First-principles data

## Ge(100)-(2×1):H with one H bonded to each Ge of every dimer, band of the symmetric Hf-N stretch of N bonded to two C and Hf (mixed with the rock of CH3 bonded to N; symmetric N-C stretch of CH3 bonded to N; one mode per cell) at the reacting site after the step Ge-H* + Hf(NMe2)4 → Ge-Hf(NMe2)3* + HNMe2, cell covering 1.3 square nanometres
GGA-PBEsol results
remark: not checked against measurements; the product may have lower forms
IR band intensity per simulation cell (electric field along the surface normal): 3.6 km/mol

## wurtzite gallium mononitride, Cd at the Ga position adjacent to Cd at the Ga position (Cd_Ga–Cd_Ga), N↑ − N↓ equivalent to 1 μB at q = -1 and 0 μB at q = -2
HSE06 + one-dimensional multiphonon theory results
remark: the pair isn't bound at some charges; from an extrapolated curve; other routes probably dominate; such values missed their lab check badly, and real capture can be far faster
direct nonradiative multiphonon hole capture cross section at T = 300 K, initial charge state -2: 1.5e-18 cm²
direct nonradiative multiphonon hole capture cross section at T = 150 K, initial charge state -2: 1.3e-18 cm²
direct nonradiative multiphonon hole capture cross section at T = 450 K, initial charge state -2: 2.9e-18 cm²
hole capture coefficient Cp at 300 K by direct multiphonon capture, initial charge state -2: 1.5e-11 cm³/s
Ea(σp) near 300 K, q = -2 before capture: 0.03 eV

## AP-stacked CdI2-type ZnBr2-on-ZrSe2 bilayer in the AbC BaC registry, stacking listed bottom to top, anions in uppercase, layers strained to a common in-plane lattice constant
rev-vdW-DF2 results
remark: not checked against measurements
change in electrostatic potential from the bottom vacuum to the top vacuum: 59.7 mV
frequency of the shearing vibration between rigid layers: 12.0 cm^-1
interlayer breathing frequency ωLB in the rigid-layer model: 29.5 cm^-1

## non-crystalline In–Ga–Zn oxide with [In]:[Ga]:[Zn] = 4:1:1, O atom (bonded to 3 In at 2.03 to 2.17 Å), quenched sample no. 6, free of defects
HSE06 on r2SCAN geometries results
remark: such values missed their lab check; a learned potential made the glass
¹⁷O NMR quadrupolar coupling parameter C_Q: 4.99 MHz

## surface reaction SiH3Br(ads) → SiH2Br(ads) + H(ads) on ScSi(010) with mixed Sc/Si termination (c < a < b)
r2SCAN+rVV10//rev-vdW-DF2 results
remark: the same calculation in rev-vdW-DF2 missed its lab check; it probably has a faster way to split; no saddle was found on the path
energy barrier of the proposed pathway from the adsorbed reactant: 0.00 eV
highest energy on the proposed pathway, relative to the vapor-phase reactant: -1.76 eV

## amorphous HfO2 bearing 6.7 fluorine atoms per square nanometer, F atom (bonded to C, and to Hf of the surface) of intact adsorbed CHF3, surface coverage 0.84 nm⁻²
HSE06 ΔSCF on r2SCAN+rVV10 geometries results
remark: its lab check passed, but had no case like this; one small patch, and a learned potential made the glass; the surface is metastable, as it has a lower form
BE(F 1s) relative to E_vac of the surface prior to adsorption (single-line experimental calibration): 694.28 eV

## CH3CH2OH* → CH3CHOH* + H* on Ir(111) with 2.5 Me-amd per nm², 1.61 nm² cell, Me-amd: N,N'-dimethylacetamidinate
harmonic transition-state theory on r2SCAN+rVV10//rev-vdW-DF2 results
remark: the same calculation in rev-vdW-DF2 missed its lab check on clean surfaces' barriers
log10 k_fwd (s⁻¹) at 200 °C: 5.8
log10 k_fwd (s⁻¹) at 300 °C: 7.0
log10 k_fwd (s⁻¹) at 400 °C: 7.8
log10 of the backward rate constant in site⁻¹ s⁻¹ at 300 °C and unit coverages: 5.5

## (101)-oriented alpha-cristobalite SiO2 with 4.9 Q3 Si-OH surface sites per nm², band of the O-H stretch of weakly hydrogen-bonded OH bonded to Si (the higher in wavenumber of 2 such; 2 modes per cell) at the reacting site before the step O-H* + Hf(NEtMe)4 → O-Hf(NEtMe)3* + HNEtMe, cell covering 1.6 square nanometres
rev-vdW-DF2 results
remark: not checked against measurements
IR band intensity per simulation cell (electric field along the surface normal): 6.0 km/mol

## polar orthorhombic (Pca21) HfO2 with Mg on 6.25% of the cation sites and W on 6.25% of the cation sites, stress-free, one quasi-random Hf28Mg2W2O64 cell
LDA results
remark: not checked against measurements
mean electronic dielectric constant: 5.27

## a Ga dangling bond (backed by three N) near the interface of SiO2 on the polar faces of GaN, 0.7 Å into the GaN from interface 1, the Ga face, (0001), of GaN against SiO2, total charge 0, reaction: Ga-Cl + H2O → Ga-OH + HCl
r2SCAN+rVV10 results
remark: one path at one site in one model; not checked against measurements
EIS − [E(neutral passivated site) + E(H2O, gas)]: -1.48 eV
relative energy of the transition structure (zero: neutral passivated defect alone + gaseous H2O): 0.55 eV
final-state energy relative to the isolated neutral passivated site and gas-phase H2O: 0.14 eV

## amorphous Ga-Zn-O with Ga:Zn = 5:1, Ga atom (bonded to 4 O; 2.64 Å from the defect) at an O vacancy (charge +2; the missing O was bonded to 3 Ga and 1 Zn; nearest metals Zn at 2.3 Å, Ga at 2.4 Å, Ga at 2.5 Å, Ga at 2.6 Å and Ga at 3.2 Å)
r²SCAN results
remark: such values missed their lab check; a learned potential made the glass; includes a lasting rearrangement of the glass
nuclear quadrupole coupling constant C_Q of ⁷¹Ga: 26.2 MHz
EFG asymmetry parameter η: 0.17

## 3C-carborundum in #216, Si vacancy adjacent to B at the Si position (V_Si–B_Si), 3C polytype, charge -1, spin 1, about Cs symmetry, nucleus: Si with 4 C at 1.84 to 1.90 Å, 1.84 Å from the atom with the most spin
HSE results
remark: the ground state is unsure; may be spin-contaminated; the isotropic part lacks core polarization
eigenvalue of A(²⁹Si) closest to zero: 14.9 MHz
median-magnitude eigenvalue of A(²⁹Si): 15.1 MHz
largest-magnitude principal value of the ²⁹Si hyperfine tensor: 15.7 MHz

## polar orthorhombic (Pca21) ZrO2 with Y on 3.12% of the cation sites and H on 1.56% of the anion sites, stress-free, one quasi-random Zr31YO63H cell, single domain, axis 1 the long one and 3 along the polarization as counted from fluorite
LDA results
remark: not checked against measurements
elastic tensor component C44: 85 GPa
elastic tensor component C55: 90 GPa
elastic tensor component C66: 126 GPa

## amorphous In-Zn-O with In:Zn = 5:1, O atom (neighbours In at 2.14 Å (which has 5 O), In at 2.14 Å (6 O), In at 2.23 Å (6 O), In at 2.30 Å (6 O)), pristine structure from quench run 6, 1 eV line broadening, absolute energy scale set by the measured peak of ZnO
r2SCAN with half a core hole results
remark: such values missed their lab check; a learned potential made the glass
O K-edge absorption onset at a cross section of 0.25 Mb: 531.64 eV
centroid energy of the O K-edge absorption spectrum between 528 and 548 eV: 538.19 eV
1st peak energy in O K-XANES (of 2 peaks): 533.8 eV
energy position of oxygen K-edge XANES peak 2 of 2: 539.4 eV

## oxygen-doped wurtzite Al0.75Sc0.25N (6.25% of the anion sites) with 2.08% compensating cation vacancies, +1% biaxially strained (0001) film, disorder represented by a single Al35Sc12N45O3 SQS, concerted polarization flip through the flat-layered hexagonal structure
r²SCAN results
remark: not checked against measurements
polarization switching barrier: 229.4 meV per formula unit
ΔE between final and initial polarization states, E_final − E_initial, with dopants kept on their original sites: 10.3 meV per formula unit

## the reaction SiHCl3* → SiHCl2* + Cl* on Si-terminated IrSi(011) (axes b < a < c) precovered with 3.8 PF3 per nm², 1.57 nm² cell
optB88-vdW//rev-vdW-DF2 results
remark: the same calculation in rev-vdW-DF2 missed its lab check on clean surfaces' barriers; a lower path, on which other bonds change too, may exist; the clean surface's value is doubtful
transition-state destabilization relative to the clean surface, both energies referenced to the gas (positive = less stable): 1.17 eV

## Si(100)-(2×1):H with one H bonded to each Si of every dimer, band of the bend of CH bonded to two C and Hf (mixed with the C-C stretch of CH bonded to two C and Hf; the 2nd highest in wavenumber of 6 such; 3 modes per cell) at the reacting site after the step Si-H* + Hf(MeCp)2Me(OMe) → Si-Hf(MeCp)2(OMe)* + CH4, cell covering 1.2 square nanometres
r2SCAN+rVV10 results
remark: not checked against measurements; the product may have lower forms
IR band intensity per simulation cell (electric field along the surface normal): 0.7 km/mol

## ZrSiO4 in I41/amd, P on Si's site next to a vacancy of Zr, charge -1, atom: O with 1 O at 1.49 Å and 1 Si at 1.70 Å, 1.9 Å from the defect
PBEsol ΔSCF on r2SCAN geometries results
remark: such values missed their lab check; less sure, as charge may have moved towards the hole
EB(O 1s) − EB(O 1s, perfect crystal): 1.55 eV

## NaCl-type Zn0.67Mg0.33O with Ce on 2.08% of cation sites, compensated by 2.08% cation-site vacancies, stress-free, Zn30Mg16CeO48 SQS supercell, one configuration
r2SCAN+rVV10 results
effective coordination number around Zn: 5.9
d_mean(Zn), bond length: 2.126 Å
effective coordination number around Mg: 5.9
d_mean(Mg), bond length: 2.101 Å
effective coordination number around Ce: 5.9
d_mean(Ce), bond length: 2.216 Å

## nickel monosilicide (NiSi) in #62, free-standing (010) slab, 0.67 nm thick,, 4-atomic-layer slab, ordered Cl adsorption on the top side at a coverage of 3.5 × 10¹⁴ atoms/cm²
PBEsol on rescaled r2SCAN geometries results
electronic density of states D(EF) per atom of the conducting material: 0.342 states/(eV atom)

## non-crystalline In–Ga–Zn oxide with [In]:[Ga]:[Zn] = 1:2:1, H atom (neighbours Ga at 1.55 Å (which has 3 O); nearest O at 2.74 and 2.81 Å) at an O vacancy holding one H (charge +1; as H on metal; the missing O was bonded to 1 In and 2 Ga; nearest metals Ga at 1.8 Å, Ga at 2.2 Å, In at 3.3 Å, In at 3.4 Å and Ga at 3.5 Å)
LAK on r2SCAN geometries results
remark: such values missed their lab check, which had only other elements; a learned potential made the glass
²H QCC (C_Q): 0.089 MHz
EFG asymmetry parameter η: 0.04

## pristine monoclinic ZrO2(-111), Cl atom (bonded to Mo, and to Zr of the surface; Cl-Mo 2.59 Å, Cl-surface Zr 2.68 Å) of intact adsorbed MoOCl4, surface coverage 0.75 nm⁻²
r2SCAN on r2SCAN+rVV10 geometries results
remark: partly dissociated, with a bond stretched by over 18%
ground-state QTAIM charge of Cl: -0.64 e
Bader charge of Cl with the core hole (hole charge included): 0.02 e
increase in the adsorbate's Bader electron population with the core hole (an overestimate of the charge transfer): 0.19

## β-Si3N4 in P63/m, Hg on Si's site, charge 0, spin 1, about Cs symmetry, nucleus: Si with 4 N at 1.71 to 1.73 Å, 1.73 Å from the atom with the most spin
r2SCAN on HSE06 geometries results
remark: the isotropic part lacks core polarization
isotropic hyperfine interaction with the ²⁹Si nucleus: 13.5 MHz
anisotropic ²⁹Si hyperfine constant b (A∥ = a + 2b): 0.19 MHz

## wurtzite aluminium nitride in #186, Ga at the Al position adjacent to B at the Al position (Ga_Al–B_Al), charge +1, spin 1/2, about C1 symmetry, nucleus: Al with 4 N at 1.86 to 1.88 Å, 1.88 Å from the atom with the most spin, the higher in isotropic coupling's size of 2 such
HSE results
atomic spin population (Voronoi partitioning): 0.000 electrons
s-orbital spin population in the atom's PAW sphere: -0.003 electrons
integrated p spin density inside the atomic PAW sphere: -0.005 electrons
d contribution to the site's PAW-sphere spin magnetisation: 0.004 electrons